DFT results

When MoB3 (R-3m) (+0.8% biaxial strain in the (0001) plane) is calculated with SCAN+rVV10, the DOS within ~0.2 eV of EF is 0.105 states/eV per atom, the E_strained − E_unstrained is 2.173 meV/atom and the direction-averaged in-plane stress σip (positive for tension) is 4.865 GPa.